Calculated properties

| Formula | Symmetry | Case | Functional | Remark | Calculated electronic band gap [eV] |
|---|---|---|---|---|---|
| Ce2Ni2Al3Si5 | Cm | - | HSEsol+SOC | - | 0.00 |
| F6PdZn (11-20) | R-3 | 10.0 Å thick | hybrid DFT (HSE06) | - | 3.00 |
| BaCoO8V2 (10-10) | P-3 | 8.9 Å thick | hybrid DFT (HSE06) | - | 1.33 |
| CdI2-type Br2V | - | - | DFT (LDA) | not the ground state | 0.68 |
| Ag2AlCuSc4 (11-20) | R-3m | 9.5 Å thick | hybrid DFT (HSE06) | - | 0.00 |
| Al6Co5Cu | Cmmm | - | DFT (r2SCAN) | - | 0.00 |
| AgMg2Ni (110) | P4/mmm | 10.8 Å thick | DFT-PBEsol | - | 0.00 |
| In2Te | P-3m1 | - | DFT (r2SCAN) | - | 0.00 |
| Al4Mo (100) | I4/m | 9.8 Å thick | DFT (r2SCAN) | - | 0.00 |
| Be2Si2NAs3 | C2 | - | r2SCAN+D3(BJ) | - | 1.11 |
| Sc3RhCu2 | P-3m1 | (10-10) surface, 7.8 Å film | hybrid DFT (HSE06) | - | 0.00 |
| CoRuScZr (110) | P4mm | 4.5 Å thick | hybrid DFT (HSE06) | - | 0.00 |
| AgCu2Pt (100) | I4/mmm | 6.0 Å thick | HSE03 | - | 0.00 |
| Ge2O8TiZr (010) | Cmm2 | 9.8 Å thick | hybrid DFT (HSE06) | - | 2.96 |
| In3PtSn2Y3 | P-62m | - | HSE12s | - | 0.00 |
| Ag2CuMg (100) | I-4m2 | 9.8 Å thick | DFT (LDA) | - | 0.00 |